First-principles data

| formula | system | method | result | experiment |
|---|---|---|---|---|
| zinc telluride | (110) surface, thickness t = 8.5 Å | CHGNet 0.3.0 (machine-learned potential) | surface energy γ 0.09 J m⁻² | surface energy 0.56 J/m² ((110) face, fracture energy, fracture experiments) |
| ZrAl3-type MgPd3 | Cd on the Pd site (Cd_Pd) (site 1 of 3), x_Cd = 16.7% | PBE | density of states N(E) averaged over approximately EF ± 0.4 eV 0.338 states/eV per atom | - |